Calculated properties

At the r2SCAN+rVV10 level, a C atom (bonded to 3 H and Si; one of 3 alike) of intact adsorbed SiMe3(OH) on hydroxyl-covered monoclinic HfO₂(1̄11) with OH densities of 2.3 nm⁻² (terminal) and 2.3 nm⁻² (bridging) (coverage = 0.76/nm2) shows an interatomic distance between bonded C and H atoms of 1.09 Å, an interatomic distance between bonded C and Si atoms of 1.86 Å and a vertical distance above the highest heavy atom of the adsorbate-free surface of 2.1 Å.

According to r2SCAN, cubic In2 O3 (Ia3̄, No. 206) (bixbyite (Ia-3), shear system (011)[100] with the other five stress components relaxed) has a Cauchy shear stress at 1.4% shear strain of 0.92 GPa, a Cauchy shear stress at 3.5% shear strain of 2.28 GPa, a Cauchy shear stress at 7% shear strain of 4.52 GPa, a Cauchy shear stress at 10.5% shear strain of 6.70 GPa, a Cauchy shear stress at 14% shear strain of 8.77 GPa and a Cauchy shear stress at 17.5% shear strain of 10.6 GPa.

According to PBEsol ΔSCF on r2SCAN+rVV10 geometries, an F atom (bonded to S; F-S 1.67 Å; one of 2 alike) of intact adsorbed SF4 on clean Ir(111) surface (coverage = 0.98/nm2) (remark: not checked against measurements; at best metastable, as a reacted form is lower) has a ΔE_B(F 1s) + Φ(adsorbate-free surface), relative to gaseous SF₄ F bonded to S at 1.66 Å of -2.48 eV.

According to HSE06 on r2SCAN geometries, Ga_i at the undissociated 60° dislocation core in cubic Si (Fd3̄m, No. 227) (Burgers vector 1/2⟨110⟩, line along ⟨110⟩, glide plane (111), core structure: glide set, with a 5/7 ring and its core atoms paired along the line, one defect per 15.4 Å of line) (remark: the same calculation in r2SCAN missed its lab check) has an E_b to the dislocation (q = +1, E_b > 0 attractive) of 1.83 eV.

At the r2SCAN level, an O atom (neighbours Ga at 2.03 Å (which has 5 O), In at 2.07 Å (4 O), In at 2.10 Å (5 O), In at 2.29 Å (6 O); 3.58 Å from the defect) at an O vacancy holding one H (charge 0; as H on metal; the missing O was bonded to 4 In; nearest metals In at 1.9 Å, In at 2.0 Å, In at 2.5 Å, In at 2.9 Å and In at 4.1 Å) in amorphous oxide with a metal composition of In:Ga:Zn = 10:1:1 (remark: not checked against measurements; a learned potential made the glass; it may ionize in a larger cell; this form is never the stable one in HSE06) shows a contact hyperfine parameter for O-17 of -36.5 MHz, a ¹⁷O hyperfine coupling A_xx (smallest-magnitude principal value) of -28.1 MHz, a principal ¹⁷O hyperfine coupling constant of intermediate magnitude of -28.4 MHz and a principal ¹⁷O HFCC (largest in magnitude) of -53.0 MHz.

At the r2SCAN level, an O atom (bonded to 2 Ga and 1 Zn; 2.87 Å from the defect) at an O vacancy (charge 0; the missing O was bonded to 2 Ga and 1 Zn; nearest metals Ga at 1.3 Å, Zn at 1.8 Å, Ga at 2.4 Å, Ga at 2.9 Å and Zn at 3.5 Å) in amorphous oxide of Ga and Zn in the atomic ratio 5:1 (remark: not checked against measurements; a learned potential made the glass; with the core hole its sign may differ) shows an O 1s BE shift (initial state only) vs. mean O BE of the defect-free film of 0.18 eV and an O 1s binding energy shift in the initial-state approximation, relative to the same atom without the defect of 0.29 eV.

At the rev-vdW-DF2 level, a layer of adsorbed N(CH₃)₂ on the Al/Cu-terminated (101) facet of θ-CuAl₂ (cell cross-section 1.41 nm^2) (remark: the surface itself rearranges; may be far too high, as forms that rebuild the surface were set aside) shows a Φ(θ = 6.4 nm⁻²) of 3.41 eV and an average net Bader charge on each adsorbate at 6.4 nm^-2 of -0.77 e.

According to r2SCAN, V (Im-3m) (in tension along [111], other stresses relaxed) (remark: past the first instability in r2SCAN) has an interatomic distance for the most elongated V–V neighbor pair under 42.5% tensile strain of 3.681 Å.

According to HSE06, the complex formed by Hf at the Si position and Zr at the Si position in low quartz (SiO₂) (charge +1, spin 1/2, about C1 symmetry, nucleus: Si with 4 O at 1.61 Å, 4.21 Å from the atom with the most spin) (remark: the isotropic part lacks core polarization) has a weakest principal silicon-29 hyperfine coupling of -0.38 MHz, an intermediate-magnitude principal value of the ²⁹Si hyperfine tensor of -0.57 MHz and a silicon-29 hyperfine interaction along the principal axis of strongest coupling of -1.25 MHz.

At the r2SCAN+rVV10 level, the reaction H2S(g) → S(surface) + H2(g) on S-covered Cu(100) at a coverage of 11.8 S atoms/nm², starting from the clean surface (1.01 nm^2 surface supercell) (remark: this method missed its lab check; a rebuilt layer, which a real surface needn't reach) shows a cumulative average reaction energy up to this coverage, starting from zero of -1.02 eV.

According to LAK on r2SCAN geometries, an O atom (bonded to 1 In and 3 Zn; 3.32 Å from the defect) at an O vacancy holding one H (charge -1; as H on metal; the missing O was bonded to 2 In and 2 Zn; nearest metals Zn at 1.9 Å, In at 1.9 Å, Zn at 2.4 Å, In at 2.6 Å and Zn at 3.0 Å) in amorphous oxide of In and Zn in the atomic ratio 1:2 (remark: such values missed their lab check; a learned potential made the glass; it may ionize in a larger cell; metals trap two of the electrons, and in HSE06 such forms are almost never as stable as charge +1) has a C_Q (e²qQ/h) of ¹⁷O of 1.98 MHz.

At the rev-vdW-DF2 level, the reaction AlH(acac)* → Al(acac)* + H* on Al/Ru-terminated RuAl(110) (acac: acetylacetonate) (remark: this method missed its lab check; the top lies below the separated reactants or products) shows a barrier height from the adsorbed reactant to the transition state of 0.11 eV.

According to HSE06 ΔSCF on r2SCAN+rVV10 geometries, a Hf atom (bonded to 4 N, and to O of the surface) of intact adsorbed Hf(NEtMe)4 on a-InGaZnO₄ functionalized with OH at 6.9 groups/nm² (coverage = 0.43/nm2) (remark: its lab check passed, but had no case like this; one small patch, and a learned potential made the glass; the surface is metastable, as it has a lower form; its calibration, in a metal, may not carry over; at best metastable, as a reacted form is lower; less sure for a transition metal in a compound) has a Hf 4f7/2 BE (vs. E_vac of the adsorbate-free surface, one-point calibration to experiment) of 20.23 eV.

At the transition-state theory on rev-vdW-DF2 on r2SCAN+rVV10 geometries level, one Ne atom in Zr₂Al₂O₇ in the amorphous state (remark: not checked against measurements; a learned potential made the glass; uncertain by an order of magnitude or more; a real film may be far more permeable; in some cells counted from a lower form of the glass) shows a log10 of the permeation coefficient in mol/(m·s·Pa) (low-pressure limit, 25 °C, median of 5 cells) of -67.1, a log10 of the permeation coefficient in mol/(m·s·Pa) (low-pressure limit, 200 °C, median of 5 cells) of -47.5 and a log10 of the permeation coefficient in mol/(m·s·Pa) (low-pressure limit, 400 °C, median of 5 cells) of -37.6.

According to RPBE//r2SCAN+rVV10, the reaction N-H* + Cu(hfac)2 → N-Cu(hfac)* + Hhfac (first ligand exchange) on β-Si₃N₄(0001) surface with 6.0 NH₂/nm² and 6.0 NH/nm² (periodic surface cell, 1.50 nm²) (remark: not checked against measurements) has a ΔE_ads before reaction (negative if bound) of 0.34 eV, a reaction energy from separated reactants to separated products of 0.89 eV, a reaction energy at the most stable site found, from separated reactants to separated products of 0.67 eV, a reaction energy to the adsorbed product state, referenced to the separated reactants, before desorption of 1.24 eV and a desorption energy of the gaseous product of -0.35 eV.

According to B2GP-PLYP-D3(BJ)//ωB97X-D3(BJ), gaseous MnCp(CO)2(N2) (name: dicarbonyl(cyclopentadienyl)(dinitrogen)manganese) (remark: not checked against measurements) has an IP_vert of 8.17 eV.

According to HSE06, a substitutional Hg impurity in diamond (C) (charge -1, spin 1/2, about C3v symmetry, nucleus: C with 4 C at 1.52 to 1.55 Å, 5.39 Å from the atom with the most spin, mean of 3 alike) has an A_iso(¹³C) of 12.9 MHz, a ¹³C anisotropic hyperfine parameter b (A∥ = a + 2b) of 1.49 MHz, a Voronoi spin population of the atom of 0.011 electrons, an integrated s spin density inside the atomic PAW sphere of 0.002 electrons and a p-projected spin magnetization within the atom's PAW sphere of 0.007 electrons.

According to detailed balance with unit sticking on r2SCAN+rVV10//rev-vdW-DF2, cyclic CH₂CH₂CH₂CHCH adsorbed on Al-terminated Ni₂Al₃(101̄1) (remark: the same calculation in rev-vdW-DF2 missed its lab check on binding energies) has a common logarithm of the desorption rate coefficient k_des in s⁻¹ at 200 °C of -0.2, a common logarithm of the desorption rate coefficient k_des in s⁻¹ at 300 °C of 2.9 and a common logarithm of the desorption rate coefficient k_des in s⁻¹ at 400 °C of 5.1.

At the r2SCAN level, antipolar orthorhombic (Pbca) HfO₂ doped with 3.12 cat.% Be, charge-compensated by oxygen vacancies on 1.56% of the O sites (epitaxially strained to the (111) plane of the polar phase at 0% biaxial strain, in its own lowest-energy orientation, single Hf₃₁BeO₆₃ SQS) (remark: not checked against measurements) shows a theoretical band gap (counting any defect levels) of 4.23 eV.

At the LC-ωPBE-D3(BJ)/SMD//B3LYP-D4 level, the aqueous-phase process H₃PO₄ + Si(OH)(GeH₃)₃ → H₂O + Si(GeH₃)₃(OP(O)(OH)₂) (solutes in molecular (undissociated) form, 1 M in pure water, implicit solvation only) (remark: checked against only a few measurements) shows a Gibbs free energy change for the reaction at 25 °C of -3.6 kJ mol⁻¹.

According to r2SCAN, an O atom (bonded to 3 Ga; to 1 In and 2 Ga without the defect; 3.33 Å from the defect) at an O vacancy (charge +2; the missing O was bonded to 1 In and 2 Ga; nearest metals Ga at 2.1 Å, Ga at 2.3 Å, In at 2.4 Å, Ga at 3.1 Å and Ga at 3.2 Å) in amorphous oxide of In and Ga in the atomic ratio 1:5 (remark: not checked against measurements; a learned potential made the glass; includes a lasting rearrangement of the glass; without the cell's charged background, about 0.2 eV higher per unit of positive charge; with the core hole its sign may differ) has an O 1s BE shift (initial state only) vs. mean O BE of the defect-free film of -0.26 eV and an O 1s binding energy shift in the initial-state approximation, relative to the same atom without the defect of 0.10 eV.

According to r2SCAN + transition-state theory with a kT/h prefactor, the •Ga≡N3 defect near the interface of SiO₂ on polar-face GaN (0.7 Å into the GaN from interface 1, the Ga face, (0001), of GaN against SiO2, total charge 0, reaction: Ga• + H2S → Ga-SH + H) (remark: one path at one site in one model; a route with other bond changes is lower; the released atom ends up bonded, not free; more than one step, with one saddle converged; not checked against measurements) has a log10 k_f (k_f in s⁻¹, ZPE-corrected) at 125 °C of -5.9, a log10 k_f (k_f in s⁻¹, ZPE-corrected) at 400 °C of 2.0, a zero-point-corrected log10 of the reverse reaction rate in s⁻¹ at 125 °C of 4.1 and a zero-point-corrected log10 of the reverse reaction rate in s⁻¹ at 400 °C of 7.9.

At the PBEsol with a finer k-mesh on r2SCAN+rVV10 geometries level, a short-circuited Mo(110)/wurtzite Al₀.₆₇Sc₀.₃₃N(0001)/Mo(110) capacitor (8 cation planes thick, ordered alloy with zigzag chains of the rarer cation, bcc Mo strained to fit the film, abrupt single-domain model, with 1 N removed and 1 O added for each outermost cation at its top interface, at the top electrode) (remark: the same calculation in r2SCAN+rVV10 missed its lab check; includes any change in the interface's bonding) shows a change in electron Schottky barrier height on polarization reversal (P away from minus toward the electrode) of 0.10 eV.

At the r2SCAN level, substitutional Si on the Zr site in amorphous ZrB₂ (arithmetic mean over sites) (remark: not checked against measurements; a learned potential made the glass) shows a substitution energy relative to bulk Si and bulk Zr of 3.02 eV.

At the DD-r2SCAN level, the complex formed by F at the C position and the C vacancy in 4H-SiC (P6₃mc, No. 186) (C_k–C_k site pair, M(q = 0) = 1 μ_B, M(q = -1) = 0 μ_B) (remark: such values missed their lab check) shows an energy released on relaxing charge state 0 from the equilibrium geometry of charge state -1 to its own of 0.71 eV and an energy released on relaxing charge state -1 from the equilibrium geometry of charge state 0 to its own of 0.63 eV.

At the LC-ωPBE-D3(BJ)/SMD//B3LYP-D4 level, the aqueous cleavage of the Si-O bond of SiF3-OSiH3 (a cluster model of SiO2) by H2O2 (keeping its O-O bond) (3 further explicit waters, etchant at 1 mol/L, associative path) (remark: this method missed its lab check) shows a Gibbs free energy of activation ΔG‡ at 25 °C for the greatest climb from the reactants or any previously reached minimum of 60.9 kJ mol⁻¹ and a common logarithm of the transition-state theory (TST) rate per bond per second in 1 molar etchant at 25 °C of 2.1.

At the PW6B95-D3(BJ)//ωB97X-D3(BJ) level, the protonolysis reaction TaCl₅(g) + HBr(g) → TaBrCl₄(g) + HCl(g) (remark: the same calculation in ωB97M-V missed its lab check on activation energies) shows an enthalpy of activation at 298 K (singlet pathway, from separated reactants) of 12.9 kJ mol⁻¹.

According to r2SCAN+rVV10//rev-vdW-DF2, HCHO* → HCO* + H* on Ru(0001) with 0.6 p-cymene molecules per nm² preadsorbed (1.59 nm² cell, cymene: p-cymene) (remark: the same calculation in rev-vdW-DF2 missed its lab check on clean surfaces' barriers) has a barrier height from the adsorbed reactant to the transition state of 0.10 eV.

According to ωB97X-D3(BJ), the protonolysis reaction ScBr₂Cl(g) + HCl(g) → ScBrCl₂(g) + HBr(g) has a new Sc–Cl bond length in the first product of 2.27 Å, a Mayer bond index for the Sc-Cl bond formed in the first product of 1.10, a Hirshfeld charge q(Sc) in the first product of 0.66 e, a length of the new hydrogen–bromine bond in the second reaction product of 1.42 Å and a Mayer's bond order for the new hydrogen-bromine bond in the second-listed product of 0.99.

According to optB86b-vdW, a bilayer of GaSe-type Ga2SSe (S-Ga-Ga-Se from the bottom) on PtSe2 sliding from AbC AbbA to AbC BccB stacking (stacking notation starts at the bottom, capitals mark anions, common in-plane lattice imposed on the layers) (remark: not checked against measurements) has an a-axis lattice constant of 3.696 Å, a shift in the vacuum electrostatic potential step, Δ(V_above − V_below) of -78.5 mV and a 2D switchable OOP polarization (half the absolute change in dipole moment per area) of 0.348 pC/m.

According to r2SCAN+rVV10, C₂H₄/hexagonal La₂O₃(0001) (clean) (coverage 0.83 × 10¹⁴ cm⁻², molecular state) has a net charge of the adsorbed species by Bader partitioning of 0.00 e and a vacuum-level change caused by the adsorbate of -0.11 eV.

At the r2SCAN level, an O atom (bonded to 1 In and 3 Ga; to 1 In and 2 Ga without the defect; 3.20 Å from the defect) at an O vacancy holding one H (charge +1; as H on metal; the missing O was bonded to 2 Ga; nearest metals Ga at 1.8 Å, Ga at 2.4 Å, Zn at 2.7 Å, Ga at 2.9 Å and Zn at 3.0 Å) in amorphous oxide with a metal composition of In:Ga:Zn = 1:4:1 (remark: such values missed their lab check; a learned potential made the glass) shows a C_Q (e²qQ/h) of ¹⁷O of -2.62 MHz and an electric-field-gradient (EFG) asymmetry η of 0.76.